First-principles data

PBEsol on HSE06 geometries gives the fluorine-gallium pair (F_C–Ga_Si) in 4H-SiC (4H polytype, charge +1, spin 1/2, on the hexagonal site of Si and the quasi-cubic site of C, about C1 symmetry, nucleus: Si with 4 C at 1.87 to 1.90 Å, 2.92 Å from the atom with the most spin) (remark: this charge is never the stable one; rough, as it's sensitive to the k-mesh; the isotropic part lacks core polarization) an isotropic hyperfine constant a(²⁹Si) of -38.6 MHz and a b(²⁹Si) (A∥ = a + 2b) of -1.42 MHz.